formula & space group & theory & remark & θ$_D$ from the mean sound velocity [K] & lab value \\
\hline
CuAl$_5$ & P2/m & PBEsol & - & 394.9 & - \\
TiPdIrAu & I-4m2 & PBEsol & - & 328.4 & - \\
Ga4N3P & Cm & PBEsol & - & 528.5 & - \\
TiCu$_5$ & Cmmm & HSE06 & - & 347.0 & - \\
Ag$_2$FeVS$_4$ & Amm2 & MACE-MPA-0 (machine-learned potential) & not the ground state; doubtful & 171.1 & - \\
W$_2$SiP & P4mm & HSE06 & - & 531.1 & - \\
Cs2Hg3Hf2S8 & P-1 & PBEsol & - & 127.2 & - \\
TaNbAsP & Pmm2 & HSE06 & - & 452.0 & - \\
CrNi2Ag & P4/mmm & PBEsol & - & 423.5 & - \\
W$_2$RuPt & I4/mmm & PBEsol & - & 417.6 & - \\
PtGe$_2$ & Fm$\bar{3}$m & PBEsol & - & 152.0 & - \\
ZrSnSe$_2$Te$_2$ & C2/m & PBEsol & - & 181.8 & - \\
MgMn3SeSTe2 & Pm & PBEsol & not the ground state & 180.8 & - \\
CdZn3Ge2O8 & R-3m & PBEsol & - & 454.3 & - \\
RbTlO & R3m & PBEsol & - & 160.9 & - \\
LaRuC2 & Cmcm & PBEsol & - & 454.5 & - \\
GdSeF & P4/nmm & r²SCAN & - & 323.1 & - \\
L12 Ni3Pd & Pm-3m & PBEsol & - & 457.3 & - \\
MgSiO3 & R3c & PBEsol & - & 995.8 & MgSiO3 (enstatite, Pbca): Debye temperature = 719 K \\
Mg2LaZnP3 & P63/mmc & BEEF-vdW & - & 367.1 & - \\
KNaLi2Be4Sb3P & Cm & r²SCAN & - & 335.7 & - \\
Sc$_3$NiCu$_2$ & Cmmm & HSE06 & - & 379.5 & - \\
Au$_4$AgIn & C2/m & r²SCAN & - & 144.9 & - \\
ZrAuAl & P$\bar{6}$m2 & HSE06 & - & 367.9 & - \\
RbAuF$_6$ & R$\bar{3}$m & PBEsol & - & 141.0 & - \\
In3P2As & Cm & PBEsol & - & 273.1 & - \\
Al5P3Sb2 & I-4m2 & PBEsol & - & 384.9 & - \\
Ca$_3$SiF$_2$ & Cmcm & HSE06 & - & 401.9 & - \\
Cd$_2$HgAsI$_3$ & Pm & PBEsol & - & 104.9 & - \\
SrCa$_2$N$_2$ & P$\bar{3}$m1 & PBEsol & - & 369.7 & - \\
La$_2$ZnPtO$_6$ & R$\bar{3}$ & PBEsol & - & 356.8 & - \\
Nb$_5$Pd & Cmmm & PBEsol & - & 351.6 & - \\